At the r2SCAN+rVV10 level, ordered La4Sb1.5As1.5 (C2) shows a B0 of 60 GPa.